First-principles data

At the r²SCAN level, LaPt₅ [P6/mmm] shows a heat of formation of -0.83 eV/atom. At the r²SCAN level, Y₃Sc₂Mg [P4/mmm] shows a CIELAB lightness of 76, a redness (a*) of -3, a yellowness (b*) of -2 and a C* (CIELAB color) of 4.